We ran PBEsol on Mg_4 on O-terminated TiN(111), O filling every site of the next N layer (lowest total energy among the structures sampled, no cluster-surface reaction) (remark: the same calculation in r2SCAN+rVV10 missed its lab check; an idealized termination) and found that its binding energy per atom against isolated adatoms (positive if bound) is -0.38 eV, its energy to detach one atom as an isolated adatom is -0.80 eV, its energy per atom relative to the bulk metal is -0.53 eV, its binding energy per atom against free atoms (positive if bound) is 2.25 eV and its energy to split into adsorbed clusters of 2 and 2 atoms is -0.48 eV.

We ran PBEsol on a 4-atom manganese cluster supported on β-Si3N4(10-10) bearing 4.5 NH2 and 4.5 NH per square nanometre (lowest total energy among the structures sampled, no cluster-surface reaction) (remark: the same calculation in r2SCAN+rVV10 missed its lab check; may include a change of the surface itself; its magnetic state differs between methods) and found that its binding energy per atom against isolated adatoms (positive if bound) is 1.18 eV, its energy to detach one atom as an isolated adatom is 1.72 eV, its binding energy per atom against free atoms (positive if bound) is 1.86 eV and its energy to split into adsorbed clusters of 2 and 2 atoms is 2.68 eV.